{"formula": "Ni1 Pt3 Si4", "sg": "#107", "case": "neutral Pt vacancy defect (Vac_Pt) (6-fold site), supercell size: 32 atoms", "xc": "r2SCAN", "N(E) within ~0.4 eV of EF [states/eV per atom]": 0.246}